Simulation summary

PtGeTe (Pca2₁), neutral Pt-on-Ge antisite defect (PtGe), 24-atom supercell, elemental reference states by PET-OMAD-S (machine-learned potential) → ΔE_f 2.27 eV
Al₆AgCa (P4/mmm), neutral Al vacancy (VAl) (4-fold site), 32-atom supercell, elemental reference states by r2SCAN-L (remark: doubtful: it includes the strain energy of another functional's geometry) → ΔE_f 0.96 eV